{"formula": "2H-AlN", "case": "Be at the Al position complexed with H in an interstitial position, charge -1, spin 1/2, about Cs symmetry, nucleus: Al with 4 N at 1.87 to 1.90 Å, 4.0 Å from the atom with the most spin", "xc": "PBEsol on HSE06 geometries", "remark": "this charge is never the stable one", "²⁷Al nuclear quadrupole coupling constant (NQCC) [MHz]": 1.99, "Voronoi spin population of the atom [electrons]": 0.011}
{"formula": "α-Al2O3", "sg": "R-3c", "case": "Ge on Al's site next to Ge on Al's site, charge -1, spin 1/2, about C1 symmetry, nucleus: Al with 6 O at 1.82 to 1.99 Å, 2.85 Å from the atom with the most spin", "xc": "DD-PBE0 on HSE06 geometries", "remark": "this charge is never the stable one", "²⁷Al nuclear quadrupole coupling constant (NQCC) [MHz]": 3.27, "Voronoi spin population of the atom [electrons]": -0.002}